According to r2SCAN with HSE06 band edges, a W interstitial in zircon-type hafnium silicate (remark: a lower state may be missing) has a highest stable defect charge state of 6 e and a lowest stable defect charge state of -4 e.